compound; case; method; remark; quadrupole coupling C_Q of ¹⁷O [MHz]; field-gradient asymmetry η
a-InGaZnO4 cooled at a rate of 3 × 10¹² K/s; "O atom (bonded to 3 Ga; 2.48 Å from the defect) at interstitial H (charge -1; as a hydroxyl; nearest metals Ga at 2.4 Å, In at 2.5 Å, In at 2.8 Å, In at 3.2 Å and Zn at 3.3 Å)"; r2SCAN; "such values missed their lab check; a learned potential made the glass; it may ionize in a larger cell; metals trap two of the electrons, and in HSE06 such forms are almost never as stable as charge +1; includes a lasting rearrangement of the glass"; 5.61; 0.36